Calculated properties

V3Cu5 [Amm2]
functional: r2SCAN+D3(BJ)
remark: doubtful
calculated VBM–CBM gap: 0.00 eV